DFT results

Crystal  Space group  Functional  Computed energy band gap [eV]
triclinic Gd12Al17Si3O45N3  P1, No. 1  HSE06  4.2
orthorhombic HgAl4  Pmmn, No. 59  r2SCAN  0.0
CdIn3Ge3SbO14  R-3m  HSEsol  2.8
Ba7GdAlZrTi6O24  R3m  HSE06  4.0